Computed values

reaction Ru(CH3)Cp(CO)2* → Ru(CH2)Cp(CO)2* + H* on Ru(0001) precovered with 6.3 CH3 per nm², cell cross-section 1.59 nm^2 | RPBE//rev-vdW-DF2 (remark: the barrier may be too high, as the path starts above the reactants' lowest state; the layer rearranges into a higher form than its reference, and a lower one may exist; the search may have missed a lower arrangement of the layer) | transition-state energy relative to that on the clean surface, both referenced to the gas phase 2.31 eV
N2H4* → 2 NH2* step on Mo(110) bearing an adlayer of 1.1 C6H6/nm², cell cross-section 1.75 nm^2 | RPBE//rev-vdW-DF2 (remark: the clean surface's cell may differ in width) | transition-state energy relative to that on the clean surface, both referenced to the gas phase 0.37 eV
CH3CH2I* → CH2CH2I* + H*, Ir(111), 2.5 Me-amd nm⁻² precoverage, 1.61 nm² cell, Me-amd: N,N'-dimethylacetamidinate | RPBE//rev-vdW-DF2 (remark: the clean surface's cell may differ in width) | transition-state energy relative to that on the clean surface, both referenced to the gas phase 1.27 eV
reaction Al(CH3)3* → Al(CH3)2* + CH3* on Rh(111) precovered with 1.3 hfac per nm², 1.57 nm² cell, hfac: hexafluoroacetylacetonate | optB88-vdW//rev-vdW-DF2 (remark: the same calculation in rev-vdW-DF2 missed its lab check on clean surfaces' barriers; the clean surface's cell may differ in width) | transition-state energy relative to that on the clean surface, both referenced to the gas phase -0.15 eV